Simulation summary

atomic N adsorbed on Mo(110) precovered with 2.3 (Cp) per nm², 1.75 nm² cell / RPBE//rev-vdW-DF2 (remark: the same calculation in rev-vdW-DF2 missed its lab check on clean surfaces) / formation energy (against NH3(g) and H2(g)): -0.56 eV